Calculated properties

Crystal	Space group	Case	Method	Remark	Result
GaN	-	cadmium–sulfur defect pair (Cd(Ga)–S(N))	r²SCAN	-	lowest energy found relative to the nearest pair (charge 0, 3.23 Å apart) -0.09 eV; lowest energy found relative to the nearest pair (charge 0, 3.73 Å apart) 0.11 eV; lowest energy found relative to the nearest pair (charge 0, 3.74 Å apart) 0.17 eV; lowest energy found relative to the nearest pair (charge 0, 4.54 Å apart) 0.25 eV
monoclinic HfO2	P21/c	Sn on Hf's site next to a vacancy of Hf	r²SCAN	Sn_Hf–v_Hf(-4) may not be converged; Sn_Hf–v_Hf can rearrange into a lower defect	lowest energy found relative to the nearest pair (charge -4, 4.54 Å apart) 0.09 eV
3C-SiC	F4̄3m, no. 216	nitrogen–phosphorus defect pair (N(C)–P(Si))	r²SCAN	-	lowest energy found relative to the nearest pair (charge +2, 3.61 Å apart) -0.72 eV
m-ZrO₂	-	magnesium–tantalum defect pair (Mg(Zr)–Ta(Zr))	r²SCAN	-	lowest energy found relative to the nearest pair (charge -1, 4.56 Å apart) 0.21 eV